compound; space group; system; method; remark; result
D022-TiGa3; #139; -; GGA-PBE; -; "density of states within about 0.2 eV of the Fermi level 0.373 states/eV per atom; mean Fermi velocity 5.409 10⁵ m/s"
NbNi3; Pmmn; (100) surface, 8.4 Å film; GGA-PBEsol; -; density of states within about 0.2 eV of the Fermi level 0.710 states/eV per atom
HfVO4; -; (010) surface slab, thickness ≈ 13 Å, indexed as {110} in the underlying tetragonal cell; LDA; -; "density of states within about 0.2 eV of the Fermi level 0.501 states/eV per atom; spin polarisation near the Fermi level 99.97 %; largest spin moment on one atom 0.871 μB"
1T-titanium diselenide; -; 2D sheet, thickness 1 layer; GGA-PBE; -; density of states within about 0.2 eV of the Fermi level 0.305 states/eV per atom
AsP; -; (11-20) surface slab, ca. 9 Å thick, outermost arsenic exchanged for germanium; r²SCAN; -; density of states within about 0.2 eV of the Fermi level 0.519 states/eV per atom
(100) AlWMo surface; #107; 4.8-Å-thick slab; r²SCAN; -; density of states within about 0.2 eV of the Fermi level 0.949 states/eV per atom
MnFeNi2; P4/mmm; -; LDA; -; "density of states within about 0.2 eV of the Fermi level 1.229 states/eV per atom; mean Fermi velocity 2.521 10⁵ m/s; spin polarisation near the Fermi level -12.87 %; largest spin moment on one atom 2.827 μB"
(110) B2 nickel monoaluminide surface; #221; 12.3-Å-thick slab; optB86b-vdW; -; density of states within about 0.2 eV of the Fermi level 0.489 states/eV per atom
(100) NiZnAl4 surface; #97; 6.0-Å-thick slab; GGA-PBEsol; -; density of states within about 0.2 eV of the Fermi level 0.427 states/eV per atom
(11-20) TaNbC2 surface; #166; 6.3-Å-thick slab; GGA-PBEsol; doubtful; density of states within about 0.2 eV of the Fermi level 0.428 states/eV per atom
(110) PdFe3 surface; #225; 6.2-Å-thick slab; GGA-PBEsol; -; "density of states within about 0.2 eV of the Fermi level 1.002 states/eV per atom; spin polarisation near the Fermi level -63.58 %; largest spin moment on one atom 2.987 μB"
Mg2Ge; -; (111) film, about 11 Å thick, with Sn for the outermost Mg; rSCAN; -; density of states within about 0.2 eV of the Fermi level 0.144 states/eV per atom
(110) B2 HfRu surface; -; 6.8-Å-thick slab; GGA-PBEsol; -; density of states within about 0.2 eV of the Fermi level 0.645 states/eV per atom
(110) cobalt surface; #225; 8.6-Å-thick slab; GGA-PBE; -; "density of states within about 0.2 eV of the Fermi level 1.093 states/eV per atom; spin polarisation near the Fermi level -72.09 %; largest spin moment on one atom 1.859 μB"
iron tetraboride; #58; -; LDA; -; density of states within about 0.2 eV of the Fermi level 0.339 states/eV per atom
C54 TiSi2; Fddd; (010) surface, 6.1 Å film; GGA-PBE; -; density of states within about 0.2 eV of the Fermi level 0.603 states/eV per atom
(110) gadolinium monoxide surface; #216; 5.7-Å-thick slab; GGA-PBE; "not the ground state; doubtful"; "density of states within about 0.2 eV of the Fermi level 0.972 states/eV per atom; spin polarisation near the Fermi level -23.09 %"
(010) Sc3CoC4 surface; #71; 6.4-Å-thick slab; GGA-PBE; -; density of states within about 0.2 eV of the Fermi level 0.665 states/eV per atom
FeCoNi2; Pmmm; -; LDA; -; "density of states within about 0.2 eV of the Fermi level 1.004 states/eV per atom; mean Fermi velocity 2.636 10⁵ m/s; spin polarisation near the Fermi level -60.15 %; largest spin moment on one atom 2.448 μB"
VSnS2Se2; #6; -; PBE+D3(BJ); -; "density of states within about 0.2 eV of the Fermi level 0.472 states/eV per atom; spin polarisation near the Fermi level 49.27 %; largest spin moment on one atom 0.828 μB"
In2AuSb3; #44; -; GGA-PBE; -; density of states within about 0.2 eV of the Fermi level 0.440 states/eV per atom
rhombohedral Bi; R-3m; (0001) surface, 15.3 Å film; LDA; doubtful; density of states within about 0.2 eV of the Fermi level 0.144 states/eV per atom
RuNiAl2; -; (110) surface slab, with a thickness of about 10 Å; GGA-PBE; -; density of states within about 0.2 eV of the Fermi level 0.521 states/eV per atom
(11-20) WC-type niobium nitride surface; -; 5.9-Å-thick slab; GGA-PBE; -; density of states within about 0.2 eV of the Fermi level 0.619 states/eV per atom